[r2SCAN on HSE06 geometries] 3C-gallium phosphide, antisite phosphorus on the gallium sublattice, charge state -1, total spin 1/2, approximate point group C3v: total gallium spin population = 0.13 electrons, total phosphorus spin population = 0.87 electrons
[PBEsol on HSE06 geometries] beta-gallium oxide, lithium substitutional on gallium paired with a nitrogen substitutional on oxygen, +2 charge state, total spin 1/2, 4-coordinate Ga site (average Ga–O distance 1.84 Å) and 3-coordinate O site (average O–Ga distance 1.87 Å), approximate point group C1: total gallium spin population = 0.04 electrons, total lithium spin population = 0.02 electrons, total nitrogen spin population = 0.50 electrons, total oxygen spin population = 0.44 electrons
[hybrid DFT (HSE06)] α-quartz SiO2 in P3221, Ga on Si's site next to Ga on Si's site, charge -1, spin 1/2, about C1 symmetry: total gallium spin population = -0.01 electrons, total oxygen spin population = 1.01 electrons, total silicon spin population = 0.00 electrons
[PBEsol on HSE06 geometries] hexagonal gallium nitride, germanium substitutional on gallium paired with a lithium substitutional on gallium, charge state +1, total spin 1, approximate point group C1: total gallium spin population = 0.00 electrons, total germanium spin population = 0.00 electrons, total lithium spin population = 0.04 electrons, total nitrogen spin population = 1.95 electrons